DFT results

Crystal; Space group; Theory; ⟨d⟩ from the Nb site to its 6 NNs [angstrom]
NbHfO₄; Pc, #7; DFT (PBE); 2.107